Calculated properties

[r2SCAN] low-density amorphous structure of InGaZnO4 at 4.75 grams per cubic centimetre, Zn atom (bonded to 3 O; 2.60 Å from the defect) at interstitial H (charge -1; as a hydroxyl; nearest metals In at 2.5 Å, Zn at 2.6 Å, In at 2.8 Å, Zn at 2.8 Å and Zn at 2.8 Å) (remark: such values missed their lab check; a learned potential made the glass; metals trap two of the electrons, and in HSE06 such forms are almost never as stable as charge +1; includes a lasting rearrangement of the glass): ⁶⁷Zn NMR quadrupolar coupling parameter C_Q = 25.2 MHz, η (EFG) = 0.76